Au8CuAgIn2 [Pmmm] (1 + 1 superlattice) was studied in r2SCAN meta-GGA, where its density equals 15.43 g/cm³, its mean distance to the nearest neighbour equals 2.833 Å, its lattice constant a equals 4.825 Å, its lattice constant b equals 4.831 Å, its lattice constant c equals 9.125 Å and its mean distance from Ag to its 10 nearest neighbours equals 2.916 Å.

HfFe4Zn [F-43m] was studied in DFT (PBEsol), where its density equals 10.33 g/cm³, its mean distance to the nearest neighbour equals 2.490 Å, its lattice constant a equals 6.697 Å and its mean distance from Hf to its 16 nearest neighbours equals 2.809 Å.

Fe$_2$Co$_4$ZnSi [P4/mmm, no. 123] (1 + 1 superlattice) was studied in DFT (PBEsol), where its density equals 8.445 g/cm³, its mean distance to the nearest neighbour equals 2.400 Å, its lattice constant a equals 3.933 Å, its lattice constant c equals 5.603 Å, its mean distance from Zn to its 8 nearest neighbours equals 2.444 Å and its mean distance from Si to its 8 nearest neighbours equals 2.386 Å.

RuPtCoNi2Al3 [R3m] (1 + 1 superlattice) was studied in DFT (PBEsol), where its density equals 9.217 g/cm³, its mean distance to the nearest neighbour equals 2.488 Å, its lattice constant a equals 4.117 Å, its lattice constant c equals 20.38 Å, its mean distance from Ru to its 8 nearest neighbours equals 2.496 Å and its mean distance from Pt to its 8 nearest neighbours equals 2.565 Å.

Within DFT (PBEsol), La2CoNi [P-3m1] (1 + 1 superlattice) is found to have a density of 7.626 g/cm³, a mean distance to the nearest neighbour of 2.660 Å, a lattice constant a of 4.493 Å, a lattice constant c of 4.925 Å, a mean distance from Co to its 2 nearest neighbours of 2.463 Å and a mean distance from Ni to its 2 nearest neighbours of 2.463 Å.

Within DFT (PBEsol), CoRu$_2$Sb [P4/mmm, no. 123] (remark: not the ground state) is found to have a density of 11.21 g/cm³, a mean distance to the nearest neighbour of 2.641 Å, a lattice constant a of 4.269 Å, a lattice constant c of 3.111 Å and a mean distance from Co to its 8 nearest neighbours of 2.641 Å.

TaNbAu$_6$Zn$_4$ [P4/mmm, no. 123] (2 + 2 superlattice) was studied in r2SCAN meta-GGA, where its density equals 14.61 g/cm³, its mean distance to the nearest neighbour equals 2.775 Å, its lattice constant a equals 2.961 Å, its lattice constant c equals 44.52 Å, its mean distance from Nb to its 12 nearest neighbours equals 2.912 Å and its mean distance from Ta to its 12 nearest neighbours equals 2.905 Å.

Ta$_2$Te$_2$Se$_3$S$_3$ [C2, no. 5] (2 + 2 superlattice) was studied in DFT (PBEsol), where its density equals 6.973 g/cm³, its mean distance to the nearest neighbour equals 2.545 Å, its lattice constant a equals 8.337 Å, its lattice constant b equals 8.527 Å, its lattice constant c equals 12.73 Å and its β of the conventional cell equals 90.02 °.

Within r2SCAN meta-GGA, La$_2$CoPdGe$_4$Si$_2$ [P4mm, no. 99] (2 + 2 superlattice) is found to have a density of 6.986 g/cm³, a mean distance to the nearest neighbour of 2.540 Å, a lattice constant a of 4.383 Å, a lattice constant c of 19.54 Å, a mean distance from Pd to its 5 nearest neighbours of 2.479 Å and a mean distance from Co to its 5 nearest neighbours of 2.356 Å.

Within r2SCAN+D3(BJ), ZrSnS2TeSe [Pm] (1 + 1 superlattice) is found to have a density of 5.077 g/cm³, a mean distance to the nearest neighbour of 2.625 Å, a lattice constant a of 6.696 Å, a lattice constant b of 3.753 Å, a lattice constant c of 12.51 Å and a β of the conventional cell of 90.12 °.

Within r2SCAN meta-GGA, Mo$_2$AsP [Pmm2, no. 25] (1 + 1 superlattice) is found to have a density of 8.078 g/cm³, a mean distance to the nearest neighbour of 2.474 Å, a lattice constant a of 3.249 Å, a lattice constant b of 3.283 Å, a lattice constant c of 5.741 Å and a mean distance from P to its 6 nearest neighbours of 2.461 Å.

Within r2SCAN meta-GGA, hexagonal Ti$_3$Sn is found to have a density of 6.100 g/cm³, a mean distance to the nearest neighbour of 2.916 Å, a lattice constant a of 5.890 Å, a lattice constant c of 4.753 Å and a mean distance from Sn to its 12 nearest neighbours of 2.939 Å. Experimentally, Ti3Sn (P63/mmc) has a density of 6 g/cm³ and a = 5.916, c = 4.764 Å (D0_19, Ni3Sn type).